Calculated properties

GeC<sub>7</sub> (P-43m) / GFN1-xTB (tight binding) / hole conductivity effective mass (directional harmonic mean): 0.467 m₀
Sc<sub>2</sub>AlGaO<sub>6</sub> (R3) / PW91 / hole conductivity effective mass (directional harmonic mean): 1.610 m₀